crystal & space group & system & method & remark & result \\
\hline
Zr6CoSi2 & P31m, no. 157 & cobalt-site platinum (Pt(Co)), 1 out of 6 & DFT (PBEsol) & - & D(E) averaged from about 0.4 eV below to about 0.4 eV above EF 1.008 states/eV per atom \\
HfZn3Ga3 & R-3m & Cd substituting for Ga, 1 in 12 & r2SCAN+SOC & - & D(E) averaged from about 0.4 eV below to about 0.4 eV above EF 0.307 states/eV per atom \\
MnFe2Pt2Ni5 & P4/mmm, no. 123 & nickel-site gold (Au(Ni)) (next to 4 Fe, 4 Ni and 4 Pt), 20% Au doping & DFT-LDA & - & D(E) averaged from about 0.4 eV below to about 0.4 eV above EF 1.315 states/eV per atom; spin polarization around the Fermi energy -15.56 %; total magnetic moment per cell 7.833 μB; largest on-site spin moment 2.673 μB \\
Sc5SbTe4 & I4/m & - & BEEF-vdW & - & D(E) averaged from about 0.4 eV below to about 0.4 eV above EF 0.764 states/eV per atom \\
Zr3NbO & Pm-3m & C substituting for O, 1 in 8 & DFT (r2SCAN) & - & D(E) averaged from about 0.4 eV below to about 0.4 eV above EF 0.684 states/eV per atom \\
CaCu3S3 & R-3, no. 148 & - & vdW-DF-C09 & - & D(E) averaged from about 0.4 eV below to about 0.4 eV above EF 0.622 states/eV per atom \\
C54 titanium disilicide & - & - & SOGGA & - & D(E) averaged from about 0.4 eV below to about 0.4 eV above EF 0.373 states/eV per atom \\
Mo3VS7Te & Pm & - & HISS & - & D(E) averaged from about 0.4 eV below to about 0.4 eV above EF 0.210 states/eV per atom \\
Pd2CuIn & P4/mmm & neutral Cu vacancy, 32-atom cell & r2SCAN+SOC & - & D(E) averaged from about 0.4 eV below to about 0.4 eV above EF 0.247 states/eV per atom \\
BaFeO3 & Pm-3m, no. 221 & barium-site rubidium (Rb(Ba)), 1 out of 7 & hybrid DFT (HSE06) & - & D(E) averaged from about 0.4 eV below to about 0.4 eV above EF 0.095 states/eV per atom; spin polarization around the Fermi energy 88.65 %; total magnetic moment per cell 27 μB; largest on-site spin moment 3.660 μB \\
Mg4Pd3In & P4/mmm, no. 123 & indium-site thallium (Tl(In)), 25% Tl doping & DFT (PBEsol) & - & D(E) averaged from about 0.4 eV below to about 0.4 eV above EF 0.334 states/eV per atom \\
MgLa2Ni4Sb3 & P-4m2, no. 115 & - & HISS & - & D(E) averaged from about 0.4 eV below to about 0.4 eV above EF 0.372 states/eV per atom \\
RhAl3 & P63/mmc & - & AM05 & - & D(E) averaged from about 0.4 eV below to about 0.4 eV above EF 0.225 states/eV per atom \\
ordered In0.5Ga0.5Sb & R3m, no. 160 & - & BEEF-vdW & - & D(E) averaged from about 0.4 eV below to about 0.4 eV above EF 0.070 states/eV per atom \\
Ca4Zn3In & Fmmm, no. 69 & - & N12 & - & D(E) averaged from about 0.4 eV below to about 0.4 eV above EF 0.624 states/eV per atom \\
TaCoNiAl & F-43m & Zr substituting for Ta, 1 in 8 & DFT (r2SCAN) & - & D(E) averaged from about 0.4 eV below to about 0.4 eV above EF 0.586 states/eV per atom; spin polarization around the Fermi energy -47.50 %; total magnetic moment per cell 12.49 μB; largest on-site spin moment 1.312 μB \\
MgZr6N & P-1, no. 2 & zirconium-site hafnium (Hf(Zr)) (14-fold site), 1 out of 18 & hybrid DFT (HSE06) & - & D(E) averaged from about 0.4 eV below to about 0.4 eV above EF 0.630 states/eV per atom \\
Mn5Si3-type pentaniobium trisilicide & - & silicon-site vanadium, 1 out of 12 & r2SCAN+SOC & - & D(E) averaged from about 0.4 eV below to about 0.4 eV above EF 0.636 states/eV per atom \\
Ta3Sn & Pm-3n & - & hybrid DFT (HSE06) & - & D(E) averaged from about 0.4 eV below to about 0.4 eV above EF 0.797 states/eV per atom \\
Ba5In2Sn & Fmmm, no. 69 & neutral tin-on-indium antisite (Sn(In)) (site 1 of 2), 32-atom supercell & N12 & - & D(E) averaged from about 0.4 eV below to about 0.4 eV above EF 1.101 states/eV per atom \\
MnPd2Ga & P4/mmm, no. 123 & palladium-site zinc (Zn(Pd)), 1 out of 16 & BEEF-vdW & - & D(E) averaged from about 0.4 eV below to about 0.4 eV above EF 0.546 states/eV per atom; spin polarization around the Fermi energy -55.24 %; total magnetic moment per cell 32.37 μB; largest on-site spin moment 3.782 μB \\
TiTaNb2C3 & R3m, no. 160 & neutral carbon vacancy (V(C)) (site 3 of 3), 28-atom supercell & DFT (r2SCAN) & - & D(E) averaged from about 0.4 eV below to about 0.4 eV above EF 0.364 states/eV per atom \\
Y2Ge3 & Immm, no. 71 & neutral yttrium vacancy (V(Y)), 25-atom supercell & DFT (PBEsol) & - & D(E) averaged from about 0.4 eV below to about 0.4 eV above EF 0.437 states/eV per atom \\
UPO4Cl & Cmcm, no. 63 & - & DFT (PBEsol) & doubtful & D(E) averaged from about 0.4 eV below to about 0.4 eV above EF 0.803 states/eV per atom; spin polarization around the Fermi energy 99.69 % \\